We ran r²SCAN, from the optical spectrum on intermetallic Ta2Ru [I4/mmm, tetragonal] and found that its plasma energy of the free electrons is 5.73 eV.

When intermetallic ScPtAl [Pnma, orthorhombic] is calculated with DFT-r2SCAN, the magnetic moment is 0.00 μB/atom.

When the zirconium manganese silicide ZrMnSi2 [Immm, orthorhombic] is calculated with DFT-r2SCAN, the magnetic moment is 0.00 μB/atom.

When the trinickel silicide (2 2 1) surface [Pm-3n, cubic] (nonmagnetic calculation) is calculated with DFT-r2SCAN, the surface energy is 1.63 J/m2.

When CuHg2BS4 [I-42m, tetragonal] is calculated with r²SCANh, the magnetic moment is 0.00 μB/atom.

We ran DFT-PBEsol on the intermetallic ZrRhCu (1 3 0) surface [Cmcm, orthorhombic] and found that its work function is 4.08 eV.

When the ruthenium silicide RuSi2 [Cmce, orthorhombic] is calculated with G0W0 with spin-orbit coupling, the theoretical band gap is 1.02 eV.

When the titanium gallium carbide Ti6Ga2C [P4/mmm, tetragonal] is calculated with DFT-r2SCAN, the shear modulus is 81 GPa and the Young's modulus is 204 GPa.

We ran DFT-r2SCAN on the (111) surface of Sc5Ag3 [P4/mmm] and found that its surface energy is 1.30 J/m2.

When the zirconium antimonide ZrSb [Cmcm, orthorhombic] is calculated with DFT-r2SCAN, the shear modulus is 60 GPa and the Young's modulus is 149 GPa.

We ran DFT-r2SCAN on intermetallic LaThCo4 [R3m, rhombohedral] and found that its density is 10.21 g/cm³, its energy above competing phases is 107 meV/atom, its cohesive energy is 4.78 eV/atom and its states at Fermi level is 0.52 per eV per atom.

We ran DFT-r2SCAN on Sc3PS2 [Immm, orthorhombic] and found that its phonon-limited resistivity at 300 K along the best direction in r2SCAN, with any correction for spin-orbit coupling is 16.02 μΩ cm.